In₂SSe (GaSe structure) bilayer, layers ordered Se-In-In-S then S-In-In-Se going up, under AbbA BccB → AbbA CaaC sliding, stacking written from the bottom layer up, anion sites capitalized | r2SCAN+rVV10 (remark: this method missed its lab check) | shear domain wall thickness in the FK model 3.25 nm
amorphous SiO₂ surface model (OH coverage = 4.1 nm⁻²), band of the O-H stretch of hydrogen-bonded OH bonded to Si (one mode per cell) at the reacting site after the step O-H* + O-MoOCl3* → (O)2MoOCl2* + HCl (earlier: MoOCl4 binds at O-H and loses Cl as HCl), cell area 1.5 nm² | r2SCAN+rVV10 (remark: not checked against measurements; one small patch, and a learned potential made the glass; the product may have lower forms) | out-of-plane IR intensity per cell 9.9 km/mol